DFT results

InGaZnO4 (amorphous, 6.9 surface OH per nm²), surface Ga atom (bonded to 3 O, and to O of the adsorbate; 1.0 Å below the adsorbate-free surface's top heavy atom) beside adsorbed atomic O, 0.86 nm⁻² coverage
functional: r²SCAN ΔSCF on r²SCAN+rVV10 geometries
remark: its lab check passed, but had no case like this; one small patch, and a learned potential made the glass; the surface is metastable, as it has a lower form; its calibration, in a metal, may not carry over; a bond of the surface opens
core-level Ga 2p3/2 binding energy (from the vacuum level of the adsorbate-free surface, calibrated to one measured line): 1122.14 eV